Crystal & Space group & Functional & Unit cell dimension a [Å] & Length of lattice vector c [Å] & Calculated density [g/cc] & ⟨dNN⟩ [Å] \\
\hline
La2SnSe & R-3m, rhombohedral & GGA-PBEsol & 4.427 & 21.74 & 6.420 & 3.110 \\